DFT results

Crystal & Symmetry & System & Functional & Result \\
\hline
SnGeSe2 & R-3m & - & r²SCAN with spin-orbit coupling & E_inv (r2SCAN, negative for inverted bands) 0.34 eV \\
ScSF & C2/m & - & HSE06 hybrid DFT & theoretical smallest direct band-gap energy Eg,dir 2.88 eV \\
Au2BaSi2 & I4/mmm & - & r2SCAN meta-GGA & net magnetic moment μ 0.00 μ_B/atom \\
CaBaTe2S6 & R3 & - & r²SCAN+rVV10 & volume per atom 28.6 A^3/atom \\
YCs2F5 & P4/mmm & - & r2SCAN meta-GGA & volume per atom 25.2 A^3/atom \\
Na2PtB2O6 & R-3 & - & r2SCAN meta-GGA & volume per atom 10.2 A^3/atom \\
Cu3NaK2As2 & R3m & gap: HSE06, wavelength: 589, thickness: 500 & r²SCAN with independent particles and HSE06's gap & polarization anisotropy of the absorption onset 0.70 eV; optical absorption coefficient α at 589 nm 9.58 per μm; photovoltaic efficiency limit for an absorber thickness of 500 nm 26.4 %; ion-clamped dielectric constant within the independent-particle approximation (IPA) 7.88 \\
PtLaSb & P63mc & - & r2SCAN meta-GGA & r2SCAN resistivity of a square wire of width 8 nm at room temperature 112.7 μΩ-cm \\